Computed values

Fe3Ni5 [P2/m]; DFT (LDA); lattice constant a 4.247 Å; lattice constant b 2.427 Å; lattice constant c 8.096 Å; density 9.317 g/cm³; mean distance to the nearest neighbour 2.427 Å; β of the conventional cell 100.1 °
tetragonal lithium indium oxide, Ni incorporated on the Li sublattice, +1.2% equibiaxial strain parallel to (001), Ni doping level 10%; DFT-PBEsol; lattice constant a 4.391 Å; lattice constant c 9.163 Å; mean distance from the doped site to its 6 nearest neighbours 2.222 Å; change in volume per atom 1.191 %